First-principles data

- Si₀.₅Ge₀.₅(100) with all dimers as OH–Si–Ge–H, alternating in orientation along the row, surface Si atom (bonded to O and Si, and to 2 O of the adsorbate; 1.1 Å below the adsorbate-free surface's top heavy atom) beside reacted RuO4 (split into O2Ru (on Ge and Si), O (on Si) and O (on Ge and Si)), θ = 0.82 nm⁻²: PBEsol ΔSCF on r2SCAN+rVV10 geometries (remark: its lab check passed, but had no case like this; one random arrangement of the alloy; other products may be lower) Si 2p3/2 core ionization energy (relative to the vacuum level of the surface with no adsorbate, calibrated using one experimental peak) 105.54 eV, Si 2p3/2 core-level shift with respect to the substrate line 1.78 eV
- NH₂/H-terminated Si(100)-(2×1) (one of each per dimer, all NH₂ on the same side of the dimer row), surface Si atom (bonded to H and 2 Si, and to O of the adsorbate; 1.6 Å below the adsorbate-free surface's top heavy atom) beside reacted N2O (split into N2 (with no bond to the surface) and O (on Si)), θ = 0.85 nm⁻²: r2SCAN ΔSCF on r2SCAN+rVV10 geometries (remark: other products may be lower) Si 2p3/2 core ionization energy (relative to the vacuum level of the surface with no adsorbate, calibrated using one experimental peak) 104.54 eV, Si 2p3/2 core-level shift with respect to the substrate line 1.29 eV, Si 2p3/2 initial-state shift vs. the substrate line 0.64 eV, Si 2p3/2 final-state shift vs. the substrate line 0.65 eV